DFT results

formula  symmetry  system  method  remark  IP [eV]
Ga2SeS  P63mc  sheet, 4 layers  r2SCAN+D3(BJ)  doubtful  6.12
zinc-blende BP(110) surface  -  8.0 Å film  SCAN  -  5.95
YbMg<sub>2</sub>Sb<sub>2</sub>(0001) surface  P-3m1  22.2 Å film  HSE03  4f levels left out  4.06
W4S5Se3  Cm  sheet, 1 layer  HSE06@PBE  doubtful  5.37
Cd<sub>2</sub>ZnTe<sub>3</sub>(11-20) surface  P3m1  9.2 Å film  PW91  -  5.36
In2GaAlAs4  Cm  (010) surface, 6.3 Å film  LAK  -  5.33
rutile HfO<sub>2</sub>(001) surface  -  9.7 Å film  DFT-PBE  -  6.03
InGaNAs(11-20) surface  P3m1  7.2 Å film  r2SCAN+D3(BJ)  -  4.80